Computed values

[B2GP-PLYP-D3(BJ)//ωB97X-D3(BJ)] gaseous Re(O)H, name: hydridooxorhenium (remark: not checked against measurements): anion vertical detachment energy = 1.60 eV
[PBE0-D3(BJ)//ωB97X-D3(BJ)] the gas-phase dissociative ionization e⁻ + TeO2Cl2 → TeO2Cl + Cl⁺ + 2 e⁻ (remark: not checked against measurements): thermochemical threshold energy at 0 K = 15.18 eV
[rev-vdW-DF2] the reaction Nb(N(CH3)2)5* + H* → Nb(N(CH3)2)4* + HN(CH3)2* on Si-terminated NbSi2(10-12) (remark: the saddle is only one stage's, and another may be higher; DFT didn't follow the whole path): Nb-N distance in the transition state (breaking bond) = 2.19 Å, N-H distance in the transition state (forming bond) = 1.65 Å, magnitude of the transition state's imaginary frequency (rigid slab) = 374 cm-1, net Bader charge on the adsorbate in the transition state = -0.10 e, zero-point correction to the forward barrier = -0.01 eV
[ωB97X-D3(BJ)] gaseous GeCl2(PH3), name: dichloro(phosphine)germanium: zero-point energy = 0.812 eV, lowest harmonic wavenumber = 56 cm-1, highest harmonic wavenumber = 2557 cm-1
[PBE0-D3(BJ)//ωB97X-D3(BJ)] the gas-phase ion-pair formation e⁻ + Si(OMe)3(O2CH) → Si(OMe)3⁺ + O2CH⁻ + e⁻ (remark: not checked against measurements): thermochemical threshold energy at 0 K = 8.04 eV
[ωB97M-V//ωB97X-D3(BJ)] dissociative electron ionisation of an isolated SiHF2 molecule giving neutral SiF2, H⁺ and 2 outgoing electrons (remark: not checked against measurements): thermochemical threshold energy at 0 K = 15.01 eV
[r²SCAN] ordered Hf0.5Zr0.5O2 (space group No. 7), Si–H complex (Si_Hf–H_i), polar orthorhombic phase, Hf and Zr in alternate (001) planes, charge -1, C1 symmetry, local vibrational mode: the 6th highest of 6, mainly a stretch of O-Si: share of the mode's kinetic energy (on an O 1.66 Å from the defect's Si, the higher in share of 2 such) = 0.48, share of the mode's kinetic energy (on the defect's Si) = 0.32, share of the mode's kinetic energy (on the defect's H) = 0.04, share of the mode's kinetic energy (on an O 1.66 Å from the defect's Si, the lower in share of 2 such) = 0.03
[ωB97M-V/SMD//B3LYP-D4 with no outer waters] [Cu(C3H4N2)(OH)(H2O)3]+ in water, square pyramidal, doublet, ligand bound by 1 ring N, protonated at ring N; ligand, in any protonation state: pyrazole: HOMO energy = -9.780 eV, LUMO energy (may be a diffuse state) = -0.361 eV, continuum solvation energy = -297.3 kJ/mol, dipole moment (about the center of mass) = 6.24 D
[a mean-field microkinetic model on rev-vdW-DF2 (worse than guessing on published processes)] thermal ALD of TiSi2 on Si-terminated C54-TiSi2(111) from Ti(CH3CH(CH3)O)4, then Si2H6, doses: 10 Pa for 2 s then 100 Pa for 10 s, with 5 s purges (remark: this model missed its lab check; the model has no sink for the precursor's carbon, so any that stays limits growth; saturation is unsure, as dense layers rebuild the surface; no growth of TiSi2, with solid SiC favoured; that may be false, as this functional puts deposition too far uphill): net Si growth per cycle (200 °C) = 0.00 atoms/nm², net Ti growth per cycle (200 °C) = 0.00 atoms/nm², net Si growth per cycle (300 °C) = 0.00 atoms/nm², net Ti growth per cycle (300 °C) = 0.00 atoms/nm², net Si growth per cycle (400 °C) = 0.00 atoms/nm², net Ti growth per cycle (400 °C) = 0.00 atoms/nm²
[r2SCAN with HSE06 band edges + a polaron self-interaction correction] LiNbO3-type lithium tantalate, Ru dopant on a Li site (remark: less sure for a partly filled d or f shell; a charge may not be stable; the host's gap is unsure): transition level above valence band (+1/0) = 4.57 eV, transition level below conduction band (+1/0) = 0.87 eV
[r2SCAN+rVV10] initially bare Si(111), with adatoms and rest atoms (2×2), after adsorbing 2.6 H per nm², removal of one surface atom as SiH(g), 1.53 nm² cell (remark: not checked against measurements; a rebuilt layer, which a real surface needn't reach; an upper bound): removal energy (at the easiest site found, with any ligands taken from the surface) = 5.12 eV
[rev-vdW-DF2] atomic Cl adsorbed on Co/Si-terminated CoSi(100) (remark: this method missed its lab check on binding energies): harmonic free energy of adsorption at 10 Pa (200 °C) = -2.46 eV, harmonic free energy of adsorption at 10 Pa (300 °C) = -2.25 eV, harmonic free energy of adsorption at 10 Pa (400 °C) = -2.05 eV
[HSE06 ΔSCF on r2SCAN+rVV10 geometries] α-cristobalite SiO2(101) with 4.9 single silanols per nm², Si atom (in C3H7ClSi; bonded to C and Cl, and to O of the surface) of the adsorbed product of the step O-Si(nPr)Cl2* + H → O-Si(nPr)Cl* + HCl (earlier: Si(nPr)Cl3 binds at O-H and loses Cl as HCl), coverage 0.61 per nm² (remark: its lab check passed, but had no case like this; the product may have lower forms): core-level Si 2p3/2 binding energy (from the vacuum level of the adsorbate-free surface, calibrated to one measured line) = 107.79 eV, core-level Si 2p3/2 binding-energy shift (relative to the substrate's own line) = -0.91 eV
[ωB97X-D3(BJ)] gaseous HfF4(AsH3)⁺, doublet, in loosely held pieces, cation of: (arsine)tetrafluorohafnium: shortest Hf-F distance = 1.885 Å, Hf-As distance = 4.435 Å
[ωB97M-V/C-PCM//B3LYP-D4] the aqueous cleavage of the Si-O bond of Si(OH)2F-OSi(OH)3 (a cluster model of SiO2) by two HF, 3 further explicit waters, etchant at 1 mol/L, its parts already together, associative path (remark: this method missed its lab check): Gibbs energy of the reactant complex relative to the separated reactants (25 °C) = 31.2 kJ/mol, Gibbs energy of the first transition state relative to the separated reactants (Si-F forms and H transfer, 25 °C) = 47.9 kJ/mol, Gibbs energy of the first intermediate relative to the separated reactants (adduct, 25 °C) = 31.6 kJ/mol, Gibbs energy of the second transition state relative to the separated reactants (H transfer, 25 °C) = 49.7 kJ/mol, Gibbs energy of the second intermediate relative to the separated reactants (adduct, 25 °C) = 46.6 kJ/mol, Gibbs energy of the product complex relative to the separated reactants (25 °C) = 12.9 kJ/mol
[r²SCAN] tetragonal YC2 (space group I4/mmm), r2SCAN structure: mean Fermi velocity = 10.5 ×10⁵ m/s